Simulation summary

When Lu-substituted polar orthorhombic ZrO₂ with Lu on 6.25% of cation sites and 1.56% of the O sites vacant to compensate it (in-plane lattice fixed to the polar phase's (111) plane at +2% biaxial strain, most stable orientation of this phase, one Zr₃₀Lu₂O₆₃ special quasirandom structure) is calculated with r²SCAN+rVV10, the Lu effective coordination number is 6.3, the mean bond distance of Lu to its bonded neighbours is 2.232 Å, the Zr effective coordination number is 6.5, the mean bond distance of Zr to its bonded neighbours is 2.151 Å, the O effective coordination number is 3.3 and the mean bond distance of O to its bonded neighbours is 2.155 Å.